Computed values

DFT-PBEsol predicts that Li₂S (112̄0) (P6₃/mmc) (d_slab = 7.8 Å) has a surface formation energy of 0.49 J m⁻². DFT-r2SCAN gives a neutral tantalum antisite on the ruthenium site (TaRu) in TaRu₂Rh (P4/mmm) (supercell size: 32 atoms) an average outward breathing displacement of the defect's nearest neighbours of 0.056 Å and a largest host-atom relaxation distance of 0.179 Å.